| formula | symmetry | method | calculated minimum direct band gap [eV] |
|---|---|---|---|
| ordered Sc₀.₅In₀.₅N | #156 | GW (G0W0@PBE) | 1.959 |